r2SCAN meta-GGA run on Fe3Co in Cmcm, (110) surface, ending in 2 Fe over FeCo finished: workfunction = 3.96 eV
r2SCAN meta-GGA run on YMgAg (11-21) in P-62m, terminated by half a layer of MgAg over Y finished: workfunction = 3.61 eV
r2SCAN meta-GGA run on Fe3B4 (011) in Immm, terminated by half a layer of Fe over B finished: workfunction = 4.85 eV
r2SCAN meta-GGA run on Ru2HfSi (111) in Fm-3m, terminated by half a layer of Ru over Si finished: workfunction = 4.66 eV
r2SCAN meta-GGA run on Na4AuTl (010) in Fmmm, terminated by half a layer of Na over Na2Tl2 finished: workfunction = 2.59 eV
r2SCAN meta-GGA run on NiIrO4 (110) in Cmmm, terminated by Ni over O finished: workfunction = 4.00 eV
r2SCAN meta-GGA run on PrOs4B4 (110) in P42/n, terminated by B over Os finished: workfunction = 5.23 eV
r2SCAN+rVV10 run on Sc4Te5Se (20-1) in C2/m, terminated by half a layer of Te over 2 Sc finished: workfunction = 5.34 eV
r2SCAN meta-GGA run on Cu2FeSnS4 in P-42m, (110) surface, ending in half a plane of Cu over S finished: workfunction = 5.38 eV
r2SCAN meta-GGA run on Sr2Pd2In (001) in C2/c, terminated by Sr over 2 Pd finished: workfunction = 2.31 eV
r2SCAN meta-GGA run on D019 Mg3Sn (10-10), terminated by MgSn over 2 Mg finished: workfunction = 4.00 eV
r2SCAN meta-GGA run on La3Co2Al3 (20-1) in C2/m, terminated by La over Al finished: workfunction = 3.12 eV